{"formula": "chalcopyrite MgSiAs2", "sg": "I-42d", "case": "(110) surface, 12.6 Å film", "xc": "PBEsol", "surface energy σ [J/m²]": 0.7}
{"formula": "Co₂CdSi (110)", "sg": "P4/mmm", "case": "slab thickness = 5.9 Å", "xc": "PBEsol", "remark": "doubtful: it includes the strain energy of another functional's geometry", "surface energy σ [J/m²]": 1.9}
{"formula": "γ-TiCu (100)", "case": "slab thickness = 6.2 Å", "xc": "PBE", "remark": "doubtful: it includes the strain energy of another functional's geometry", "surface energy σ [J/m²]": 2.0}
{"formula": "PtNiAl₂ (100)", "sg": "Pmn2₁", "case": "slab thickness = 8.3 Å", "xc": "PET-OMat-S (machine-learned potential)", "surface energy σ [J/m²]": 1.6}
{"formula": "Sr₂TiSnO₆ (100)", "sg": "P4/mbm", "case": "slab thickness = 5.7 Å", "xc": "PBE", "surface energy σ [J/m²]": 0.8}
{"formula": "Fe₃Co₂Ni (110)", "sg": "P4/mmm", "case": "slab thickness = 4.0 Å", "xc": "EAM (force field)", "surface energy σ [J/m²]": 1.7}
{"formula": "LaLuO₃ (11-20)", "sg": "P3m1", "case": "slab thickness = 5.6 Å", "xc": "PBE+D3", "surface energy σ [J/m²]": 1.4}
{"formula": "ordered Ga₀.₅Al₀.₅N (11-20)", "sg": "P3m1", "case": "slab thickness = 6.3 Å", "xc": "PBE+D3(BJ)", "remark": "doubtful: it includes the strain energy of another functional's geometry", "surface energy σ [J/m²]": 2.3}
{"formula": "fluorite-type NiSi₂ (111)", "case": "slab thickness = 12.4 Å", "xc": "PET-MAD-S 1.6 (machine-learned potential)", "surface energy σ [J/m²]": 1.3}
{"formula": "Ga₃PAsSb (010)", "sg": "Imm2", "case": "slab thickness = 4.1 Å", "xc": "PBEsol", "surface energy σ [J/m²]": 0.5}
{"formula": "monoclinic CoAs₂ (001)", "case": "slab thickness = 5.3 Å", "xc": "PBEsol", "surface energy σ [J/m²]": 1.1}
{"formula": "MgLiBi (110)", "sg": "F-43m", "case": "slab thickness = 11.4 Å", "xc": "BLYP", "remark": "doubtful: it includes the strain energy of another functional's geometry", "surface energy σ [J/m²]": 0.2}
{"formula": "cuprite Cu₂O (111)", "case": "slab thickness = 12.2 Å", "xc": "r²SCAN", "surface energy σ [J/m²]": 1.0}
{"formula": "HfTaC₂ (110)", "sg": "P4/mmm", "case": "slab thickness = 9.0 Å", "xc": "LDA", "remark": "doubtful: it includes the strain energy of another functional's geometry", "surface energy σ [J/m²]": 1.9}
{"formula": "SnAl₂ (0001)", "sg": "P6₂22", "case": "slab thickness = 13.0 Å", "xc": "PBE+D3(BJ)", "remark": "doubtful: it includes the strain energy of another functional's geometry", "surface energy σ [J/m²]": 0.7}
{"formula": "LiNbO3-type LiTaO₃ (11-20)", "case": "slab thickness = 10.3 Å", "xc": "PBE", "remark": "doubtful: it includes the strain energy of another functional's geometry", "surface energy σ [J/m²]": 1.2}
{"formula": "PbSnSTe (11-20)", "sg": "R3m", "case": "slab thickness = 4.4 Å", "xc": "PBE", "surface energy σ [J/m²]": 0.1}
{"formula": "δ′-NbN", "sg": "P63/mmc", "case": "(10-10) surface, 12.8 Å film", "xc": "PBE", "remark": "doubtful: it includes the strain energy of another functional's geometry", "surface energy σ [J/m²]": 2.2}
{"formula": "ZrTiGe2Si2", "sg": "C2", "case": "(100) surface, 4.4 Å film", "xc": "PBE", "surface energy σ [J/m²]": 1.3}
{"formula": "HfZrN2", "sg": "P-6m2", "case": "(11-20) surface, 7.9 Å film", "xc": "PBE", "surface energy σ [J/m²]": 2.5}
{"formula": "Co₃Ni (110)", "sg": "P4/mmm", "case": "slab thickness = 5.2 Å", "xc": "MACE-MPA-0 (machine-learned potential)", "surface energy σ [J/m²]": 2.6}
{"formula": "L12 PrPt₃ (111)", "case": "slab thickness = 4.7 Å", "xc": "PBEsol", "surface energy σ [J/m²]": 1.5}
{"formula": "TiNbRu₂ (110)", "sg": "P4/mmm", "case": "slab thickness = 6.6 Å", "xc": "SevenNet-0 (machine-learned potential)", "surface energy σ [J/m²]": 1.5}
{"formula": "RbBiO₂ (001)", "sg": "C2/c", "case": "slab thickness = 10.1 Å", "xc": "SevenNet-0 (machine-learned potential)", "surface energy σ [J/m²]": 0.3}